Computed values

Crystal; Theory; Remark; Acid dissociation exponent at 25 °C
acid dissociation [Ti(OH)3(H2O)3] ⇌ [Ti(OH)4(H2O)]⁻ + H2O + H⁺ in aqueous solution; ωB97M-V/C-PCM//B3LYP-D4 with no outer waters and a literature proton hydration energy; the same calculation in ωB97M-V/SMD missed its lab check; 10.3
the aqueous equilibrium [CoF(H2O)5]²⁺ ⇌ [CoF(OH)(H2O)4]⁺ + H⁺; r²SCAN-D4/SMD//B3LYP-D4 with no outer waters and a literature proton hydration energy; "the same calculation in ωB97M-V/SMD missed its lab check; the method's mean absolute error on like measurements is 4.0 log units"; -3.6
formation of the [CeF3(OH)(H2O)2]⁻ anion by H⁺ release from aqueous [CeF3(H2O)3]; PBE0-D3(BJ)/SMD//B3LYP-D4 with 12 explicit outer waters; "the same calculation in ωB97M-V/SMD missed its lab check; the method's mean absolute error on like measurements is 2.2 log units"; 12.0
dissociation of aqueous [WO(OH)2(H2O)3]²⁺ into [WO2(OH)(H2O)3]⁺ and H⁺; r²SCAN-D4/SMD//B3LYP-D4 with no outer waters and a literature proton hydration energy; "the same calculation in ωB97M-V/SMD missed its lab check; the method's mean absolute error on like measurements is 4.0 log units"; -12.8